Pd3InSi4 in Imm2 by r2SCAN meta-GGA → density 6.18 g/cm³, energy above competing phases 94 meV/atom, cohesive energy 4.50 eV/atom, states at Fermi level 0.24 per eV per atom
FeO in C2/c by r2SCAN+U → largest altermagnetic splitting 0.24 eV, mean altermagnetic splitting 0.037 eV, lead of the best altermagnetic order over the best other 4.8 meV per magnetic atom
NiTiB6N6F6 in P312 by r2SCAN meta-GGA → bulk modulus 81 GPa
Cr₂Al in P-3m1, #164, (01-11) face by r2SCAN+rVV10 → work function 4.72 eV
Ge₂ON₂ in Pnma, #62 by r2SCAN meta-GGA → shear modulus 40 GPa, Young's modulus 91 GPa
CoNi₄Rh₆Be₄Al in P4/mmm, #123, double counting: fixed, kelvin: 600 by PBEsol+DMFT at 600 K with a fixed double counting, paramagnetic → paramagnet's gap by DMFT 0.0 eV, mass enhancement by DMFT 2.40, electronic heat capacity coefficient γ by DMFT, per formula unit 124.9 mJ/(mol K²), paramagnet's largest lasting local moment along one axis by DMFT 1.38 μB, largest instantaneous local moment along one axis by DMFT 1.78 μB
Co₃Ni₄Pt in P-6m2, #187, (10-10) face by r2SCAN meta-GGA → surface energy 2.14 J/m²
PdTe₄ in R-3m, #166 by r2SCAN+rVV10 → density 7.63 g/cm³, energy above competing phases 86 meV/atom, cohesive energy 3.02 eV/atom, states at Fermi level 0.57 per eV per atom
MnRuO₃(SO₄) in P-1, #2 by r2SCAN+U+rVV10 → density 4.09 g/cm³, energy above competing phases 72 meV/atom
Cu2FeF6 in P21/c by r2SCAN+U → magnetic moment 0.00 μB per atom
MnScThO₅ in P-1, #2 by r2SCAN+U → magnetic moment 0.00 μB per atom
rock-salt ThN in Fm-3m, #225, (110) face by DFT-LDA → surface energy 1.89 J/m²
Hf3Ti2Co2Pd13 in C2/m by r2SCAN meta-GGA → volume 15.1 Å³ per atom
PbFCl-type SrIF by r2SCAN+rVV10 → density 4.90 g/cm³, energy above competing phases -61 meV/atom, cohesive energy 4.60 eV/atom
Cs₂MgNbTe₄ in I-42m, #121, j: 0.1, double counting: fixed, bands: pbesol, kelvin: 600 by PBEsol+DMFT at 600 K with J = 0.1 eV and a fixed double counting → magnetic ions' share of the states at the poorer edge of the gap by DMFT, taken as 0 if there is no gap or a wide band sets it 0.00 %
LaCrC₂ in P6₃/mmc, #194 by r2SCAN meta-GGA → bulk modulus 123 GPa
Cu₂O(SeO₄) in P4₁2₁2, #92 by HSE06 hybrid DFT → mean altermagnetic splitting in HSE06 0.068 eV
CoInIrS₄ in P2₁/m, #11 by r2SCAN+rVV10 → calculated least direct gap 1.16 eV
TeF₄ in P2₁2₁2₁, #19 by HSE06 hybrid DFT → calculated band gap 5.88 eV
NdTh2Sb3Te in Cc by HSE06 hybrid DFT (remark: 4f levels left out) → calculated band gap 0.29 eV
Au₄ZnGa₇ in P-43m, #215 by r2SCAN meta-GGA → volume 18.9 Å³ per atom
WFeBi2 in P3m1 by r2SCAN+rVV10 → density 11.06 g/cm³, energy above competing phases 73 meV/atom, cohesive energy 4.53 eV/atom, states at Fermi level 0.35 per eV per atom
HfFeSi3 in Pba2 by r2SCAN meta-GGA → magnetic moment 0.00 μB per atom
Cu₂Cd₂O₅ in R-3m, #166 by r2SCAN meta-GGA → density 6.71 g/cm³, energy above competing phases 135 meV/atom, cohesive energy 3.50 eV/atom, states at Fermi level 0.54 per eV per atom